First-principles data

formula & system & theory & remark & result \\
\hline
aqueous cleavage of the B-N bond of B(NH2)(OH)-NHB(NH2)2 (a cluster model of boron nitride) by OH⁻ & explicit solvation by 3 further H2O, 1 mol dm⁻³ etchant, by an associative mechanism & PBE0-D3(BJ)/SMD//B3LYP-D4 & this method missed its lab check & free energy of the product complex with respect to the isolated reactants at 25 °C -10.9 kJ mol⁻¹ \\
gaseous GeCl(OH)2⁻ & singlet, anion of: chlorodihydroxogermanium & ωB97X-D3(BJ) & - & Hirshfeld charge on Ge 0.09 e; Hirshfeld charge on Cl -0.45 e; lowest Hirshfeld group charge among the hydroxyl ligands -0.33 e; max q_Hirshfeld(OH ligand) -0.31 e \\